| Formula | Space group | Case | Method | Remark | Result |
|---|---|---|---|---|---|
| MoO2Se | P4/mmm, tetragonal | - | GGA-PBE | doubtful | electronic DOS in a window of about ±0.2 eV centered on the Fermi energy 0.181 states/eV per atom; Fermi velocity averaged over the Fermi surface 4.694 10⁵ m/s |
| ZrSSe | P3m1, trigonal | - | PBE+D3(BJ) | - | bulk elastic modulus 38 GPa |
| Bi2Te3 | R-3m, rhombohedral | +1.5% equibiaxial strain in (0001) | PET-OMat-S+D3(BJ) (machine-learned potential) | - | E_strained − E_unstrained 2.472 meV per atom; mean in-plane normal stress in the tension-positive convention 0.778 GPa |
| Ta4Nb2N3 | C2/m | - | r²SCAN | - | electronic DOS in a window of about ±0.2 eV centered on the Fermi energy 0.337 states/eV per atom |
| HfZrO4 | Pmmn, orthorhombic | +1% equibiaxial strain in (001) | PET-OMAD-S+D3(BJ) (machine-learned potential) | - | V/N 11 Å3/atom |
| V4AgAl11 | P4mm, tetragonal | - | GGA-PBE | - | length of lattice vector a 3.870 Å; length of lattice vector c 16.04 Å |
| AsTaO4 | Pnna, orthorhombic | - | SevenNet-0 (machine-learned potential) | - | V/N 14 Å3/atom |
| CsV2P2 | I4/mmm, tetragonal | - | MS2 | - | electronic DOS in a window of about ±0.2 eV centered on the Fermi energy 0.856 states/eV per atom |